DFT results

LaAg2Sn (Fm-3m) by r2SCAN => E_f -0.41 eV/atom
Mg3Cr2O8 (C2221) by r2SCAN+U => E_f -2.37 eV/atom